r2SCAN run on Li8GeO6 [P63cm, no. 185] finished: heat capacity per unit mass at constant volume and 298 K = 1.17 J g⁻¹ K⁻¹